Calculated properties

r2SCAN+rVV10 gives a surface Al atom (bonded to 3 O, and to N of the adsorbate; 0.5 Å above the adsorbate-free surface's top heavy atom) beside the adsorbed product of the step Hf(NEtMe)4 → Hf(NEtMe)3* + NEtMe* on clean α-Al2O3(0001) surface (at a coverage of 0.73/nm²) (remark: the product may have lower forms) a distance from Al to its nearest bonded O neighbour of 1.76 angstrom, an Al-O bond length (max) of 1.78 angstrom and a r(Al_surf–N_ads) of 1.82 angstrom.

HSE06 predicts that 6.25 cat.% Sr-doped tetragonal (P42/nmc) ZrO2 with charge-compensating vacancies on 3.12% of the oxygen sites and the dopants filling consecutive cation planes perpendicular to the c axis of the polar phase (no external stress, supercell composition Zr30Sr2O62) (remark: not checked against measurements; the tetragonal cell is distorted, and is tetragonal only on average) has a one third of the trace of the optical dielectric tensor of 4.59.

HSE06-D3(BJ)//r2SCAN+rVV10 predicts that the reaction [C5H7O2]* + HfCp2Me2 → Me* + [C5H7O2]Hf(C5H5)2Me* (HfCp2Me2 = bis(cyclopentadienyl)dimethylhafnium) at a full inhibitor layer of acetylacetone (enol) (bound by Hacac + OH* → C5H7O2* + H2O; 3.3 per nm²), less one molecule per cell, on non-crystalline HfO2 with 6.7 surface OH groups per square nanometer (1.19 nm² of surface per supercell) (remark: not checked against measurements; an unconfirmed saddle; one patch of a glass that a learned potential made) has a ΔE_TS (vs. separated reactants) of 0.79 eV and an activation barrier relative to the adsorbed state of 1.48 eV.

HSE06 ΔSCF on r2SCAN geometries predicts that a random atom in amorphous oxide with a metal composition of In:Ga:Zn = 3:1:1 (pristine) (remark: not checked against measurements; a learned potential made the glass) has a 1σ scatter in ΔE_B(Zn 2p) over 8 sites of 0.15 eV.

RPBE//rev-vdW-DF2 gives adsorbed SiH2Cl on NiSi(111) (mixed Ni/Si termination, 2.6 Si/nm² preadsorbed) (slab area 1.16 × 10⁻¹⁴ cm² per cell) (remark: the same calculation in rev-vdW-DF2 missed its lab check on clean surfaces) a ΔE_f (vs. SiH4(g), HCl(g), H2(g)) of -0.94 eV and an adsorption energy relative to that on the clean surface (positive = destabilized) of 0.25 eV.

rev-vdW-DF2//r2SCAN+rVV10 predicts that the etch step (*CH2)2(*O)SiF + H(g) → (*CH2)(*O)SiF• + *CH3 (H• breaking the Si-C back bond, from the C side; CH2 in place of two of the site's O neighbours) on α-cristobalite SiO2(101) with 4.9 single silanols per nm² (1.63 nm² cell) (remark: r2SCAN+rVV10 missed its lab check on barriers; semilocal DFT tends to lower or remove radicals' barriers; the product probably lies well above its usual form) has a reverse reaction barrier of 1.29 eV.

r2SCAN predicts that the 16 O atoms (those within 4 Å of the defect) at an O vacancy holding two H (charge 0; as two H on metals; the missing O was bonded to 2 In, 1 Ga and 1 Zn; nearest metals Ga at 2.0 Å, In at 2.4 Å, Zn at 2.4 Å, In at 2.5 Å and In at 3.2 Å) in amorphous oxide with a metal composition of In:Ga:Zn = 4:1:1 (remark: not checked against measurements; a learned potential made the glass) has an initial-state contribution to the mean oxygen 1s binding-energy shift from the same atoms in the absence of the defect of 0.05 eV.

ωB97M-V//ωB97X-D3(BJ) predicts that the gas-phase dissociation Rh(EtCp)⁻ → Rh + EtCp⁻ (remark: not checked against measurements; a ground state's spin is unsure; an atom's spin-orbit lowering may be too small) has a ΔE_diss(0 K) of 2.08 eV.

r2SCAN-D4//ωB97X-D3(BJ) predicts that the gas-phase dissociation CF3CHO → CF3CO + H (parent molecule: trifluoroacetaldehyde) (remark: not checked against measurements) has a bond dissociation energy at 0 K of 3.74 eV.

DD-PBE0 on HSE06 geometries gives an indium–indium defect pair (In_Si–In_Si) in diamond cubic elemental silicon (charge -1, spin 1/2, about D3d symmetry, nucleus: In with 3 Si at 2.51 Å and 1 In at 2.78 Å, part of the defect and with the most spin, mean of 2 alike) a spin density integrated over the atom's Voronoi cell of 0.236 electrons.

r2SCAN predicts that SrIn3 [P63/mmc] has a unit cell dimension a of 7.281 angstrom and a c-axis length of 5.053 angstrom.

DD-RSH-CAM + a hydrogenic model with r2SCAN's band mass gives antimony on the tin site in alpha-tin(II) oxide [P4/nmm] (remark: an unsure finite-size correction; the host's gap may be too wide; this method missed its lab check) a trap level E_t − E_v (+/0) of 0.49 eV and a trap depth E_c − E_t (+/0) of 0.01 eV.

rev-vdW-DF2 predicts that the reaction Mo(PF3)5* → Mo(PF3)4* + PF3* on Si-terminated tetragonal MoSi2(112) (remark: this method puts whole depositions too far uphill; the surface itself rearranges) has a Δ_rE for separately adsorbed species of -0.02 eV.

optB88-vdW//r2SCAN+rVV10 predicts that the reaction [C6H4N3]* + HfCp(NMe2)3 → NMe2* + [C6H4N3]Hf(C5H5)(NMe2)2 (HfCp(NMe2)3 = (cyclopentadienyl)tris(dimethylamido)hafnium) at a full inhibitor layer of benzotriazole (bound by benzotriazole + NH2* → C6H4N3* + NH3; 3.4 per nm²), less one molecule per cell, on amorphous Si3N4 with 4.3 NH2 and 4.3 NH per nm² (1.16 nm² cell) (remark: not checked against measurements; its edge-sharing tetrahedra may be unusually reactive; one patch of a glass that a learned potential made; the slab has a lower form) has a ΔE_TS (vs. separated reactants) of 1.07 eV, an activation barrier relative to the adsorbed state of 2.31 eV, a ΔE, separated reactants → adsorbed products of -2.06 eV and a reaction energy from the separated reactants to the separated products of -0.64 eV.

transition-state theory on r2SCAN+rVV10 predicts that the reaction CF3C2H4SH → C3H4F3S* + H* (by C-H scission, with the H going to the surface's N) on TiN(100) (clean surface) (A = 1.16 nm², P = 10 Pa) (remark: this method missed its lab check on sticking probabilities; with estimated vibrations) has a log10 of the pre-exponential factor for the reaction from the adsorbed state in s⁻¹ at 250 °C of 13.2 and a log10 of the rate constant from the adsorbed state in s⁻¹ at 250 °C of 5.8.

scalar-relativistic Hartree-Fock predicts that an isolated pair of neutral Al and Pt atoms (lowest electronic state found, spin-unrestricted) (remark: unlike r2SCAN's) has a number of spin-up minus spin-down electrons with the atoms 0.25 Å apart of 3.

r2SCAN gives a magnesium interstitial in diamond (carbon) (remark: this charge state isn't settled) a Bader charge on Mg for defect charge state q = -1 of 1.65 e and a Bader charge on Mg for defect charge state q = -2 of 1.64 e.

B3LYP-D4/C-PCM with no outer waters gives aqueous-phase [Mn(C5H7O2)(H2O)4]+ (octahedral, sextet, ligand bound by 2 carbonyl O; ligand, in any protonation state: acetylacetonate) a highest harmonic vibrational frequency of 3834 cm⁻¹.

LAK on r2SCAN geometries predicts that a Ga atom (bonded to 5 O; to 6 O without the defect; 2.21 Å from the defect) at an O vacancy holding one H (charge +1; as H on metal; the missing O was bonded to 2 In, 1 Ga and 1 Zn; nearest metals In at 2.1 Å, Zn at 2.2 Å, Ga at 2.2 Å, In at 2.8 Å and Ga at 3.3 Å) in a-InGaZnO4 model prepared by cooling at 3 K/ps (remark: such values missed their lab check; a learned potential made the glass; includes a lasting rearrangement of the glass) has a ⁷¹Ga QCC (C_Q) of -13.7 MHz.

transition-state theory on optB88-vdW//r2SCAN+rVV10 predicts that the reaction O-H* + MoCl5 → O-MoCl4* + HCl at a full inhibitor layer of bis(dimethylamino)dimethylsilane (bound by SiMe2(NMe2)2 + H* → SiC4H12N* + C2H7N; 3.1 per nm²), less one molecule per cell, on non-crystalline Ta2O5 with 4.7 surface OH groups per square nanometer (A = 1.27 nm², P = 10 Pa) (remark: not checked against measurements; an unconfirmed saddle; one patch of a glass that a learned potential made; other bonds change too; the adsorbed precursor is ionized, so this holds only at about one per cell; the slab has a lower form; with estimated vibrations) has a log10 of net reaction events per site per second at 250 °C, disregarding competing reactions of 4.1, a log10 of net reaction events per site per second at 400 °C, disregarding competing reactions of 4.0 and a log10 of net reaction events per site per second at 550 °C, disregarding competing reactions of 3.4.

rev-vdW-DF2 predicts that gaseous Fe(C8H18N)2 (C8H18N has SMILES CC(C)(C)[N-]C(C)(C)C) (from the crystal with space group P212121, 4 formula units per primitive cell) has a dipole moment magnitude of 0.01 D and a d_avg(Fe–N) of 1.872 angstrom.

HSE06-D3//r2SCAN+rVV10 predicts that NbCl5 adsorbed on a free monolayer of MoS2 (coverage 0.72 per nm², intact) (remark: not checked against measurements) has an E_ads (negative for stable adsorption) of -0.83 eV.

LDA on r2SCAN+rVV10 geometries predicts that a free-standing (110) slab of tetragonal (P42/nmc) Hf0.5Zr0.5O2 with 6 cation layers (indexed with a = 3.6 Å, b = 3.6 Å, c = 5.2 Å, Hf and Zr on alternating planes, each surface with 2 added O in peroxide form per 26 Å²) (remark: not checked against measurements; it may have no barrier to the lower form; only metastable) has a surface energy σ (mean of both faces, relative to the crystal and free O2 at 0 K) of 1.74 J/m^2, a relative energy (references: bulk monoclinic P21/c and free O2, 0 K) of 559.3 meV per cation, a ΔE per O added as peroxide (from bare film + O2, ΔE < 0 favourable) of -0.367 eV and an absolute electrostatic potential energy difference between the vacuum regions on either side of the slab of 0.01 eV.

r2SCAN+rVV10 predicts that the reaction Si-CH3 + HF → Si-F + CH4 of one molecule with one Si-CH3 bond in amorphous carbon-doped silicon oxide (SiCOH) with a methyl/Si molar ratio of two thirds (represented by Si27C18O45H54) (at the saddle point for cleavage of one 1.83 Å bond selected for a low-lying TS, attacked Si coordinated to 3 O and 1 C, departing C to 3 H and 1 Si at 110°, 111° and 113° relative to that bond) (remark: the glass is a bond-switching model) has a net charge on the attacked Si by Bader partitioning of 3.20 e, an AIM charge on the departing carbon atom of -0.76 e, an atoms-in-molecules (AIM) net charge of the molecule's fluorine of -0.79 e and a partial charge (Bader) on the transferred H of 0.50 e.

rev-vdW-DF2 gives S absorbed interstitially just under the (111) surface of Al (2.0 sulfur atoms per nm², in the most stable of the sites lying 2.15 to 4.3 Å under the surface) (remark: this method missed its lab check on pure metals; a host atom moved far off its site) an absorption energy E_abs (S from gaseous H2S minus H2, negative values exothermic) of 0.87 eV and a ΔE relative to on-surface S of 2.74 eV.

scalar-relativistic r2SCAN gives an isolated pair of neutral Na and V atoms (lowest electronic state found, the interaction energy over the bare nuclei's repulsion) (remark: not checked against measurements; r2SCAN's free V atom has a configuration that isn't the lowest in CCSD(T)) a screening function Φ(R = 2.2 Å) of 0.000124, a screening function Φ(R = 2.4 Å) of -0.000169 and a screening function Φ(R = 2.6 Å) of -0.000364.

HSE06-D3//r2SCAN+rVV10 predicts that SiH3(NMe2) adsorbed on fluorinated bixbyite In2O3(111), with 3.4 bridging F per nm² (molecularly adsorbed at 0.56 per nm²) (remark: not checked against measurements; at best metastable, as a reacted form is lower in r2SCAN+rVV10; a bond of the surface opens) has an E_ads (negative for stable adsorption) of -1.35 eV.

r2SCAN on r2SCAN+rVV10 geometries predicts that intact adsorbed hexafluorobutadiene on Ru(0001) slab with an ordered (2×2) overlayer of O adatoms in threefold hcp positions (¼ monolayer) (at a coverage of 0.99/nm²) (remark: at best metastable, as a reacted form is lower; a bond of the surface opens) has a work function of the adsorbate-covered surface of 5.92 eV.

binary-encounter-Bethe (BEB) theory on Hartree-Fock orbitals with an ωB97M-V threshold gives gaseous CH3CHF2 (name: 1,1-difluoroethane) (remark: not checked against measurements) a total electron impact ionisation cross-section at 200 eV of 5.69 Å², a total electron impact ionisation cross-section at 500 eV of 3.63 Å² and a total electron impact ionisation cross-section at 1000 eV of 2.28 Å².

RPBE//rev-vdW-DF2 gives CH3F* dissociation to CH3* + F* at the (111) surface of copper (remark: the reactant is unbound in this method, so this means little) an E_TS − E_IS, with the adsorbed reactant as initial state of 1.46 eV.

DD-PBE0 gives Cl on O's site in amorphous In-Ga-Zn oxide (In:Ga:Zn = 2:3:1) (at an O site originally bonded to Ga at 1.84 Å, Ga at 1.85 Å, In at 2.16 Å, Fermi level at the conduction band minimum, against ½Cl2 and ½O2) (remark: a learned potential made the glass; not checked against measurements; one site in one model) a formation energy of the defect in the +1 charge state of 2.72 eV.

RPBE on PBEsol geometries predicts that substitutional Bi on the Rh site at the 1/2⟨110⟩ 60° dislocation in elemental rhodium [Fm-3m] (slip vector 1/2⟨110⟩ on (111), line sense along ⟨110⟩, one defect per 8.0 Å of dislocation length) (remark: the same calculation in r2SCAN missed its lab check in other metals) has a defect–dislocation interaction energy, with attraction counted as positive of 0.90 eV.